crystal	symmetry	case	functional	remark	result
HfTaAu	P4/nmm	(100) surface, 10.3 Å film	HSE06	-	density of states within about 0.2 eV of the Fermi energy 0.583 states/eV per atom
(11-20) CaNbB4 surface	P6/mmm	4.6 Å thick film	LDA	doubtful	density of states within about 0.2 eV of the Fermi energy 0.320 states/eV per atom
Ba2Au5Ga	-	(100) film, about 10 Å thick (on the ordered crystal's own axes)	r²SCAN	-	density of states within about 0.2 eV of the Fermi energy 0.382 states/eV per atom
(100) UCuAs2 surface	P4/nmm	3.9 Å thick film	HSE06	-	density of states within about 0.2 eV of the Fermi energy 0.181 states/eV per atom; spin polarization near E_F 28.09 %; largest local spin magnetic moment μ_spin 1.740 μ_B
PdAu4Ag3	-	film, in (100) orientation,, ~10 Å thick ({110} of the parent tetragonal lattice), outermost Ag replaced by Cd	PBEsol	doubtful	density of states within about 0.2 eV of the Fermi energy 0.280 states/eV per atom
MgHfNiCu	F-43m	-	HSE06	-	density of states within about 0.2 eV of the Fermi energy 0.551 states/eV per atom; ⟨v_F⟩ 5.534 10⁵ m/s
(001) Ni4Au2Si7 surface	C2/m	22.4 Å thick film	r²SCAN	-	density of states within about 0.2 eV of the Fermi energy 0.302 states/eV per atom
TaWAu	P4/nmm	-	OFR2	-	density of states within about 0.2 eV of the Fermi energy 0.716 states/eV per atom